Simulation summary

We ran MACE-MPA-0+D3(BJ) (machine-learned potential) on LiZrRhSi in F-43m and found that its modulus of rigidity (Hill average) is 85.20 GPa, its Young's modulus (Voigt–Reuss–Hill average) is 226.0 GPa, its stiffness matrix element C11 is 295.3 GPa, its stiffness matrix element C12 is 178.0 GPa, its stiffness matrix element C44 is 109.5 GPa and its VRH Poisson's ratio is 0.327.
When As3B4N in P-43m, No. 215 is calculated with MACE-MPA-0 (machine-learned potential), the modulus of rigidity (Hill average) is 86.70 GPa, the Young's modulus (Voigt–Reuss–Hill average) is 221.1 GPa, the stiffness matrix element C11 is 229.3 GPa, the stiffness matrix element C12 is 130.8 GPa, the stiffness matrix element C44 is 126.6 GPa and the VRH Poisson's ratio is 0.275.
We ran PET-OMat-S (machine-learned potential) on As2Ca2Ge in Cmc2_1, No. 36 and found that its modulus of rigidity (Hill average) is 18.41 GPa, its Young's modulus (Voigt–Reuss–Hill average) is 48.47 GPa, its VRH Poisson's ratio is 0.317, its polycrystalline longitudinal elastic wave velocity v_l is 4.114 km/s, its transverse elastic wave velocity in the polycrystal is 2.131 km/s and its Debye temperature from elastic constants is 243.6 K.
When Sr2LaNbO6 in C2/m (on the lattice of Ba2LaNbO6) is calculated with SevenNet-l3i5+D3(BJ) (machine-learned potential), the modulus of rigidity (Hill average) is 30.93 GPa, the Young's modulus (Voigt–Reuss–Hill average) is 83.52 GPa, the VRH Poisson's ratio is 0.350, the polycrystalline longitudinal elastic wave velocity v_l is 5.126 km/s, the transverse elastic wave velocity in the polycrystal is 2.461 km/s and the Debye temperature from elastic constants is 324.5 K.
When AlCdPTe in R3m, No. 160 is calculated with SevenNet-l3i5 (machine-learned potential), the modulus of rigidity (Hill average) is 21.08 GPa, the Young's modulus (Voigt–Reuss–Hill average) is 56.05 GPa, the stiffness matrix element C11 is 83.18 GPa, the stiffness matrix element C12 is 37.06 GPa, the stiffness matrix element C13 is 37.24 GPa and the stiffness matrix element C33 is 105.7 GPa.
We ran LDA on LiSr2AgO4 in P4/mmm and found that its modulus of rigidity (Hill average) is 57.38 GPa, its Young's modulus (Voigt–Reuss–Hill average) is 145.9 GPa, its stiffness matrix element C11 is 255.9 GPa, its stiffness matrix element C12 is 60.39 GPa and its stiffness matrix element C13 is 40.91 GPa.
We ran MACE-MPA-0 (machine-learned potential) on Ag3Au2In2Ni in Amm2, No. 38 and found that its modulus of rigidity (Hill average) is 23.53 GPa, its Young's modulus (Voigt–Reuss–Hill average) is 65.17 GPa, its VRH Poisson's ratio is 0.385, its polycrystalline longitudinal elastic wave velocity v_l is 3.291 km/s, its transverse elastic wave velocity in the polycrystal is 1.423 km/s and its Debye temperature from elastic constants is 182.7 K.
We ran SevenNet-l3i5 (machine-learned potential) on Ag3Co2Ti3 in R-3m, No. 166 and found that its modulus of rigidity (Hill average) is 37.59 GPa, its Young's modulus (Voigt–Reuss–Hill average) is 103.7 GPa, its stiffness matrix element C11 is 220.0 GPa, its stiffness matrix element C12 is 135.7 GPa, its stiffness matrix element C13 is 88.28 GPa and its stiffness matrix element C33 is 226.1 GPa.
We ran PET-MAD-S 1.6 (machine-learned potential) on AlInS2Te2Zn in C2, No. 5 and found that its modulus of rigidity (Hill average) is 21.05 GPa, its Young's modulus (Voigt–Reuss–Hill average) is 53.28 GPa, its VRH Poisson's ratio is 0.266, its polycrystalline longitudinal elastic wave velocity v_l is 3.824 km/s, its transverse elastic wave velocity in the polycrystal is 2.160 km/s and its Debye temperature from elastic constants is 236.5 K.
We ran PET-MAD-S 1.6+D3(BJ) (machine-learned potential) on Fr2H6Sn in P-3m1, No. 164 and found that its modulus of rigidity (Hill average) is 8.35 GPa, its Young's modulus (Voigt–Reuss–Hill average) is 21.35 GPa, its stiffness matrix element C11 is 30.21 GPa, its stiffness matrix element C12 is 14.19 GPa, its stiffness matrix element C13 is 8.86 GPa and its stiffness matrix element C33 is 23.28 GPa.
We ran CHGNet 0.3.0 (machine-learned potential) on FeO3Sb in R3c, No. 161 (remark: not the ground state) and found that its modulus of rigidity (Hill average) is 23.21 GPa, its Young's modulus (Voigt–Reuss–Hill average) is 62.44 GPa, its stiffness matrix element C11 is 122.8 GPa, its stiffness matrix element C12 is 78.68 GPa, its stiffness matrix element C13 is 35.49 GPa and its stiffness matrix element C33 is 87.31 GPa.
When Mg3Se3Te4Zn4 in R3m, No. 160 is calculated with PET-MAD-S 1.6 (machine-learned potential), the modulus of rigidity (Hill average) is 20.11 GPa, the Young's modulus (Voigt–Reuss–Hill average) is 52.34 GPa, the stiffness matrix element C11 is 74.04 GPa, the stiffness matrix element C12 is 28.47 GPa, the stiffness matrix element C13 is 25.73 GPa and the stiffness matrix element C33 is 88.78 GPa.